- NiSi (MnP-type), (110) twin boundary, As on Si site, substituting on the most open Si site, one solute atom per 0.68 nm²: DFT (r2SCAN) (remark: not checked against measurements) segregation energy from a substitutional site in bulk NiSi (negative if bound) -0.16 eV